KLaTe4 (space group P4/nbm) | r²SCAN+rVV10 | first-step O2 uptake by mass 0.7 %
Ir2P2SeS (space group No. 4) | DFT (r2SCAN) | first-step O2 uptake by mass 7.2 %